amorphous La2Si2O7, F on O's site, mean over sites, Fermi level at the valence band's top, against F2 molecules and O2 molecules | hybrid DFT (HSE06) (remark: this method failed its lab check; a learned potential made the glass) | ΔHf of the defect, charge state +1 -4.02 eV
amorphous Al₃₀.₃Zr₈.₁O₆₁.₆ | r2SCAN+rVV10 (remark: a learned potential made the glass) | harmonic heat capacity at 100 K 0.200 J g⁻¹ K⁻¹ | harmonic heat capacity at 150 K 0.346 J g⁻¹ K⁻¹ | harmonic heat capacity at 200 K 0.474 J g⁻¹ K⁻¹ | harmonic heat capacity at 250 K 0.577 J g⁻¹ K⁻¹ | harmonic heat capacity at 300 K 0.657 J g⁻¹ K⁻¹ | harmonic heat capacity at 400 K 0.766 J g⁻¹ K⁻¹
amorphous germanium-antimony-tellurium-selenium (39 at.% Ge, 28 at.% Sb, 13 at.% Te and 20 at.% Se) | r2SCAN+rVV10 (remark: a learned potential made the glass; its conductivities tend to be high) | minimum thermal conductivity at 300 K (Cahill-Pohl model) 0.34 W m-1 K-1 | Cahill-Pohl minimum thermal conductivity at high temperature 0.34 W m-1 K-1 | longitudinal sound speed cL 2.77 km s⁻¹ | vT 1.55 km s⁻¹
amorphous Ge24Te76 | r2SCAN+rVV10 (remark: a learned potential made the glass) | density ρ 5.32 g cm⁻³